Task: estimate the HSE06 on r2SCAN geometries result for a Zn atom (neighbours O at 1.86, 1.88 and 1.91 Å; nearest metal Ga at 3.06 Å; 4.62 Å from the defect) at an O vacancy (charge +1; the missing O was bonded to 1 Ga and 2 Zn; nearest metals Ga at 1.8 Å, Zn at 2.6 Å, Zn at 2.8 Å, In at 3.0 Å and Ga at 3.7 Å) in low-density a-InGaZnO₄ (ρ = 4.75 g/cm³) (remark: a learned potential made the glass; this form is never the stable one in HSE06).
Answer: l = 0 component of the spin population in the atom's PAW augmentation sphere 0.004 electrons, spin-up minus spin-down p occupancy of the atom's PAW sphere 0.003 electrons and on-site d spin population (PAW sphere) 0.001 electrons

Q: What does HSE06 on r2SCAN geometries give for an In atom (neighbours O at 2.05, 2.10, 2.16 and 2.27 Å; nearest metal In at 3.13 Å; 2.23 Å from the defect) with the most spin in its sphere at an O vacancy (charge +1; the missing O was bonded to 4 In; nearest metals In at 1.9 Å, In at 2.2 Å, In at 2.3 Å, In at 2.6 Å and In at 3.6 Å) in In₂O₃ with an amorphous structure (remark: a learned potential made the glass; it may ionize in a larger cell; this form is never the stable one in HSE06)?
A: The l = 0 component of the spin population in the atom's PAW augmentation sphere is 0.080 electrons, the spin-up minus spin-down p occupancy of the atom's PAW sphere is 0.070 electrons and the on-site d spin population (PAW sphere) is 0.005 electrons.

Task: estimate the LAK on r2SCAN geometries result for a Zn atom (neighbours O at 1.92, 1.93 and 1.99 Å; H at 1.73 Å; nearest metal Zn at 2.88 Å; 1.73 Å from the defect) at interstitial H (charge 0; as H on metal; nearest metals Zn at 1.7 Å, Zn at 1.7 Å, Zn at 2.8 Å, Zn at 3.0 Å and Zn at 3.1 Å) in amorphous In-Ga-Zn oxide (In:Ga:Zn = 1:3:6) (remark: a learned potential made the glass; the structure isn't a minimum in HSE06; this form is never the stable one in HSE06).
Answer: l = 0 component of the spin population in the atom's PAW augmentation sphere -0.005 electrons, spin-up minus spin-down p occupancy of the atom's PAW sphere 0.009 electrons and on-site d spin population (PAW sphere) 0.032 electrons

Q: What does HSE06 on r2SCAN geometries give for an O atom (neighbours Zn at 1.96 Å (which has 3 O), Zn at 2.01 Å (3 O), Zn at 2.03 Å (4 O), Zn at 2.20 Å (4 O); 2.89 Å from the defect) at an O vacancy (charge +1; the missing O was bonded to 4 Zn; nearest metals Zn at 1.6 Å, Zn at 2.1 Å, Zn at 2.7 Å, Zn at 2.7 Å and Ga at 3.2 Å) in gallium zinc oxide (amorphous, 1 Ga per 5 Zn) (remark: a learned potential made the glass; this form is never the stable one in HSE06)?
A: The l = 0 component of the spin population in the atom's PAW augmentation sphere is 0.008 electrons and the spin-up minus spin-down p occupancy of the atom's PAW sphere is 0.050 electrons.